BeAu2GeSe4 in Ama2, on the lattice of BeAg2GeSe4 by GGA-PBEsol → density of states N(E) averaged over approximately EF ± 0.4 eV 0.392 states/eV per atom
MgZn₅Se₂Te₄ in #156, on the lattice of MgCd5Se2Te4 by HSE → calculated band gap 1.11 eV
BeLi₂GeSe₄ in #40 by r²SCAN (remark: doubtful: it includes the strain energy of another functional's geometry) → formation energy per atom -0.79 eV/atom
Pb₂MnNSb in #123 by GGA-PBEsol (remark: not the ground state) → total magnetic moment per atom 0.73 μB/atom
tantalum tin sulfide TaSn₃S₈ in #164 by r²SCAN+D3(BJ) → density of states N(E) averaged over approximately EF ± 0.4 eV 0.172 states/eV per atom
stannite CZGS, +3% uniaxial strain along [001] by HSE → absorption edge at α = 10 μm⁻¹ 3.085 eV, R(589 nm) 20.77 %, n at 589 nm 2.672, extinction coefficient at 589 nm 0.067, n at 193 nm 2.547, extinction coefficient at 193 nm 1.292 [observed: unstrained Cu2ZnGeS4 (phase not stated): refractive index 2.65 (at 886 nm, at photon energy 1.4 eV)]
Rb2CoF4 in I4/mmm, spins ferromagnetic by GGA-PBEsol → lattice parameter a 4.094 Å, lattice parameter c 13.66 Å, crystal density 4.435 g/cm^3, average distance from each atom to its closest neighbor 2.258 Å [observed: Rb2CoF4 (K2NiF4 type, I4/mmm): a = 4.135, c = 13.67 Å]
Ca₄SbAsBr₂ in #119 by PET-OMat-S (machine-learned potential) (remark: without LO-TO splitting) → highest optical phonon frequency at Γ 210 1/cm